Computed values

Ti-site Ga in amorphous Ti47N33O20, mean over sites by DFT-r2SCAN (remark: not checked against measurements; a learned potential made the glass; some hops don't start from their lowest state; only 2 sites gave a value; sites were chosen for an easy hop of the host's atom) -> dopant–vacancy pair binding energy, adjacent Ti vacancy, positive if attractive 0.15 eV, hopping barrier to a neighbouring vacant Ti site 0.26 eV, vacancy-assisted diffusion activation energy measured from the Ti self-diffusion value (difference of migration barriers, less the binding to the vacancy) -0.82 eV